Calculated properties

[DD-PBE0 on HSE06 geometries] monoclinic zirconia (space group P21/c, monoclinic), complex formed by germanium substituting for zirconium and strontium substituting for zirconium, spin-1/2 center with charge -1 and roughly C1 symmetry (remark: this charge is never the stable one): spin population summed over all Ge atoms = -0.01 electrons, spin population summed over all O atoms = 1.02 electrons, spin population summed over all Sr atoms = 0.01 electrons, spin population summed over all Zr atoms = -0.03 electrons
[r2SCAN on HSE06 geometries] zinc-blende SiGe (space group F-43m, cubic), interstitial manganese, ordered alloy, near-C3v defect with charge q = +1 and electron spin S = 2: spin population summed over all Ge atoms = 0.16 electrons, spin population summed over all Mn atoms = 3.62 electrons, spin population summed over all Si atoms = 0.22 electrons
[r2SCAN on HSE06 geometries] argutite (germanium dioxide), technetium substituting for germanium, Q = -1, S = 1, pseudo-D2h symmetry: spin population summed over all Ge atoms = 0.01 electrons, spin population summed over all O atoms = 0.39 electrons, spin population summed over all Tc atoms = 1.60 electrons
[DD-PBE0 on HSE06 geometries] A-type lanthanum oxide, complex formed by germanium substituting for lanthanum and an oxygen self-interstitial, spin-1/2 center with charge +2 and roughly C1 symmetry: spin population summed over all Ge atoms = 0.00 electrons, spin population summed over all La atoms = 0.01 electrons, spin population summed over all O atoms = 1.00 electrons